[LAK on r2SCAN geometries] amorphous In-Ga-Zn oxide (In:Ga:Zn = 1:1:4), Zn atom (bonded to 5 O; to 4 O without the defect; 2.53 Å from the defect) at interstitial H (charge +1; as a hydroxyl; nearest metals Zn at 2.4 Å, Zn at 2.4 Å, Zn at 2.5 Å, Zn at 2.7 Å and In at 2.7 Å) (remark: such values missed their lab check; a learned potential made the glass): quadrupole coupling C_Q of ⁶⁷Zn = 19.0 MHz
[HSE06 on r2SCAN geometries] amorphous InZnO_x (In/Zn = 1/2), Zn atom (bonded to 6 O at 2.00 to 2.36 Å), defect-free, quenched sample 3 (remark: such values missed their lab check; a learned potential made the glass; the sign means little, as η is near 1): quadrupole coupling C_Q of ⁶⁷Zn = 10.3 MHz
[r²SCAN] amorphous GaZnO_x (Ga/Zn = 2/1), Zn atom (bonded to 4 O; 3.51 Å from the defect) at an O vacancy holding two H (charge +2; as one H on metal and a hydroxyl; the missing O was bonded to 2 Ga and 2 Zn; nearest metals Ga at 1.7 Å, Ga at 2.3 Å, Zn at 2.4 Å, Zn at 2.5 Å and Ga at 3.5 Å) (remark: such values missed their lab check; a learned potential made the glass): quadrupole coupling C_Q of ⁶⁷Zn = -12.1 MHz, field-gradient asymmetry η = 0.58
[HSE06 on r2SCAN geometries] amorphous oxide with a metal composition of In:Ga:Zn = 1:3:6, Zn atom (neighbours O at 1.90, 1.91, 1.92 and 2.33 Å; nearest metal Zn at 2.76 Å; 2.14 Å from the defect) at an O vacancy (charge +2; the missing O was bonded to 1 Ga and 3 Zn; nearest metals Zn at 2.0 Å, Zn at 2.1 Å, Zn at 2.1 Å, Ga at 2.5 Å and Zn at 3.2 Å) (remark: such values missed their lab check; a learned potential made the glass): quadrupole coupling C_Q of ⁶⁷Zn = 37.5 MHz, field-gradient asymmetry η = 0.24
[HSE06 on r2SCAN geometries] reduced-density amorphous InGaZnO₄ (ρ = 4.75 g cm⁻³), Zn atom (bonded to 4 O; 3.51 Å from the defect) at an O vacancy holding two H (charge 0; as two H on metals; the missing O was bonded to 1 In and 3 Zn; nearest metals Zn at 1.8 Å, In at 1.9 Å, Zn at 2.0 Å, Zn at 3.2 Å and Zn at 3.2 Å) (remark: such values missed their lab check; a learned potential made the glass; includes a lasting rearrangement of the glass; the sign means little, as η is near 1): quadrupole coupling C_Q of ⁶⁷Zn = -26.0 MHz
[HSE06 on r2SCAN geometries] amorphous InZnO_x (In/Zn = 1/5), Zn atom (bonded to 4 O at 1.99 to 2.04 Å), defect-free, quenched sample 6 (remark: such values missed their lab check; a learned potential made the glass): quadrupole coupling C_Q of ⁶⁷Zn = -13.3 MHz
[r²SCAN] amorphous In-Zn oxide (In:Zn = 1:3), Zn atom (bonded to 5 O and 1 H; to 5 O without the defect; 1.77 Å from the defect) at interstitial H (charge -1; as H on metal; nearest metals Zn at 1.7 Å, Zn at 1.8 Å, Zn at 2.4 Å, Zn at 3.0 Å and Zn at 3.3 Å) (remark: such values missed their lab check; a learned potential made the glass; it may ionize in a larger cell; usually not the lowest form at this charge): quadrupole coupling C_Q of ⁶⁷Zn = 11.2 MHz, field-gradient asymmetry η = 0.80
[HSE06 on r2SCAN geometries] amorphous oxide with a metal composition of In:Ga:Zn = 5:1:6, Zn atom (bonded to 4 O at 1.93 to 2.03 Å), defect-free, quenched sample 5 (remark: such values missed their lab check; a learned potential made the glass): quadrupole coupling C_Q of ⁶⁷Zn = 20.7 MHz
[HSE06 on r2SCAN geometries] amorphous oxide with a metal composition of In:Ga:Zn = 2:1:3, Zn atom (bonded to 4 O; 3.99 Å from the defect) at an O vacancy holding one H (charge -1; as H on metal; the missing O was bonded to 1 In and 2 Zn; nearest metals Zn at 1.2 Å, In at 1.8 Å, Zn at 2.0 Å, Zn at 3.2 Å and Zn at 3.3 Å) (remark: such values missed their lab check; a learned potential made the glass; it may ionize in a larger cell; metals trap two of the electrons, and in HSE06 such forms are almost never as stable as charge +1): quadrupole coupling C_Q of ⁶⁷Zn = 31.6 MHz
[HSE06 on r2SCAN geometries] amorphous In-Zn oxide (In:Zn = 5:1), Zn atom (bonded to 4 O; 3.94 Å from the defect) at an O vacancy holding two H (charge +2; as one H on metal and a hydroxyl; the missing O was bonded to 2 In and 1 Zn; nearest metals Zn at 1.9 Å, In at 2.3 Å, In at 2.5 Å, Zn at 2.7 Å and In at 3.4 Å) (remark: such values missed their lab check; a learned potential made the glass; the sign means little, as η is near 1): quadrupole coupling C_Q of ⁶⁷Zn = 23.2 MHz
[HSE06 on r2SCAN geometries] amorphous Ga-Zn oxide (Ga:Zn = 1:1), Zn atom (bonded to 4 O; 3.77 Å from the defect) at an O vacancy holding two H (charge +2; as one H on metal and a hydroxyl; the missing O was bonded to 1 Ga and 2 Zn; nearest metals Ga at 1.7 Å, Zn at 2.1 Å, Zn at 2.1 Å, Zn at 2.9 Å and Zn at 3.8 Å) (remark: such values missed their lab check; a learned potential made the glass): quadrupole coupling C_Q of ⁶⁷Zn = -13.2 MHz
[LAK on r2SCAN geometries] amorphous InZnO_x (In/Zn = 2/1), Zn atom (bonded to 5 O; 3.82 Å from the defect) at interstitial H (charge -1; as a hydroxyl; nearest metals In at 2.4 Å, In at 2.5 Å, In at 2.6 Å, Zn at 2.6 Å and In at 2.9 Å) (remark: such values missed their lab check; a learned potential made the glass; the structure isn't a minimum in HSE06; it may ionize in a larger cell; metals trap two of the electrons, and in HSE06 such forms are almost never as stable as charge +1; includes a lasting rearrangement of the glass): quadrupole coupling C_Q of ⁶⁷Zn = 27.8 MHz
[LAK on r2SCAN geometries] amorphous InZnO_x (In/Zn = 1/1), Zn atom (bonded to 4 O; 3.46 Å from the defect) at an O vacancy (charge 0; the missing O was bonded to 1 In and 2 Zn; nearest metals Zn at 1.7 Å, In at 1.8 Å, Zn at 2.3 Å, Zn at 3.4 Å and Zn at 3.5 Å) (remark: such values missed their lab check; a learned potential made the glass; the structure isn't a minimum in HSE06): quadrupole coupling C_Q of ⁶⁷Zn = 34.1 MHz
[r²SCAN] amorphous Ga-Zn oxide (Ga:Zn = 1:2), Zn atom (bonded to 4 O at 1.84 to 2.01 Å), defect-free, quenched sample 7 (remark: such values missed their lab check; a learned potential made the glass): quadrupole coupling C_Q of ⁶⁷Zn = 21.0 MHz, field-gradient asymmetry η = 0.84
[HSE06 on r2SCAN geometries] amorphous GaZnO_x (Ga/Zn = 1/5), Zn atom (bonded to 4 O; 2.43 Å from the defect) at interstitial H (charge -1; as a hydroxyl; nearest metals Zn at 2.2 Å, Zn at 2.4 Å, Zn at 2.4 Å, Zn at 2.4 Å and Zn at 2.8 Å) (remark: such values missed their lab check; a learned potential made the glass; it may ionize in a larger cell; metals trap two of the electrons, and in HSE06 such forms are almost never as stable as charge +1; includes a lasting rearrangement of the glass): quadrupole coupling C_Q of ⁶⁷Zn = -18.2 MHz
[LAK on r2SCAN geometries] amorphous In-Ga-Zn oxide (In:Ga:Zn = 2:3:1), Zn atom (bonded to 4 O; 3.79 Å from the defect) at an O vacancy (charge 0; the missing O was bonded to 2 In and 2 Ga; nearest metals Ga at 1.7 Å, In at 1.9 Å, Ga at 2.6 Å, In at 2.7 Å and Ga at 3.6 Å) (remark: such values missed their lab check; a learned potential made the glass): quadrupole coupling C_Q of ⁶⁷Zn = 21.5 MHz
[r²SCAN] amorphous Ga-Zn oxide (Ga:Zn = 5:1), Zn atom (bonded to 4 O; 3.28 Å from the defect) at an O vacancy holding one H (charge +1; as H on metal; the missing O was bonded to 3 Ga; nearest metals Ga at 1.6 Å, Ga at 2.0 Å, Ga at 3.0 Å, Ga at 3.1 Å and Zn at 3.3 Å) (remark: such values missed their lab check; a learned potential made the glass; includes a lasting rearrangement of the glass; the sign means little, as η is near 1): quadrupole coupling C_Q of ⁶⁷Zn = 33.6 MHz, field-gradient asymmetry η = 0.97
[r²SCAN] amorphous oxide with a metal composition of In:Ga:Zn = 3:1:1, Zn atom (bonded to 6 O; 3.52 Å from the defect) at an O vacancy holding one H (charge +1; as H on metal; the missing O was bonded to 2 In and 2 Zn; nearest metals Zn at 1.7 Å, Zn at 1.8 Å, In at 2.5 Å, In at 2.7 Å and Zn at 3.6 Å) (remark: such values missed their lab check; a learned potential made the glass): quadrupole coupling C_Q of ⁶⁷Zn = 15.6 MHz, field-gradient asymmetry η = 0.87